Crystal & Space group & Case & Theory & Result \\
\hline
(102) AgCuSe surface & Cmcm, orthorhombic & - & the study of adsorption in HSE06 (starting from r2SCAN's structures) & E_ad of O using HSE06 2.64 eV; E_ad of S using HSE06 0.56 eV; HSE06 adsorption energy of O relative to that of S 2.09 eV \\
Ge23N32Te & R-3m, rhombohedral & - & r2SCANh & theoretical electronic band gap 1.04 eV \\
Bi3Ga5O12 & Ia-3d & neutral Ga vacancy, Ga-rich & DFT (r2SCAN) & energy of formation 7.30 eV \\
GeBr2 & Pnma & (100) surface & r2SCAN+rVV10 & γ_surf 0.11 J/m^2 \\
CsK4NaIn2NHS5 & P1, triclinic & - & r2SCAN+rVV10 & E_f -1.04 eV per atom \\
Zr2RhPt7 & Cmmm & (010) surface & RPBE & hydrogen adsorption energy calculated with the RPBE functional -0.34 eV; ΔE_ads(OH) at the RPBE level 0.63 eV; RPBE ΔΔE_ads (H − OH) -0.97 eV \\
Sr7H12Br2 & P-6 & - & DFT (r2SCAN) & net magnetization 0.00 μ_B/atom \\
RbYHf2O6 & P4/mmm, tetragonal & - & r2SCAN+rVV10 & elongation of the equilibrium morphology 1; ECS flatness 2.29; area fraction of the dominant facet family in the Wulff shape 60 %; weighted surface energy of the Wulff shape 0.69 J/m^2; energy of formation of a 5 nm nanocrystal -3.319 eV per atom; sphericity of the equilibrium crystal shape 0.81 \\
Zn2ScTi2TaO10 & Pbcm, orthorhombic & - & r2SCANh & density 5.29 g/cm3; energy relative to competing phases 41 meV per atom \\
CoMn2V3O8 & R-3m, rhombohedral & - & DFT (r2SCAN) & theoretical electronic band gap 0.44 eV \\
ZnGe2P2 & I4_1/amd, tetragonal & - & r2SCAN+rVV10 & net magnetization 0.00 μ_B/atom \\
TbCuSeS & P2_1/c, monoclinic & - & hybrid DFT (HSE06) & density 6.99 g/cm3; energy relative to competing phases -6 meV per atom \\
Ag6(TeO6)(O2) & R-3, rhombohedral & - & DFT (r2SCAN) & maximum local magnetic moment 0.34 μB; spontaneous magnetization 0.00 T; energy of the lowest non-ferromagnetic order relative to the ferromagnetic state -13 meV per magnetic atom \\
LiHf2S4 & Fd-3m & (100) surface & learned potential, on a structure that it relaxed and DFT didn't & E_ads(H) from an ML potential on its own relaxed geometry without DFT relaxation 0.29 eV; E_ads(S) from an ML potential on its own relaxed geometry without DFT relaxation 0.72 eV; adsorption energy of H relative to that of S from a machine-learned potential, on a structure relaxed with that potential rather than DFT -0.43 eV \\
La2Hf3O9 & P-3c1, trigonal & ion: Cu, by: interstitial, directions: 1 & r2SCAN (on a learned potential's structures, which DFT didn't relax again where its forces were small, with any size correction from that potential's own relaxations) & copper interstitial migration energy along the most favorable pathway 3.42 eV \\
(01-14) Y5Cu4Sb3 surface & P-3m1, trigonal & - & DFT (r2SCAN) & work function φ 3.64 eV \\